First-principles data

Calculations on the (101̄0) facet of Zr₂Ni₄GaSb [P3̄m1] (film thickness 3.6 Å) with HSE06 yield a computed electronic band gap of 0.00 eV. With r2SCAN, we obtain for W_Mo in Ti₄MoC₄N [R3̄m] (1 in every 4 substituted) a N(E) within ~0.4 eV of E_F of 0.318 states/eV per atom.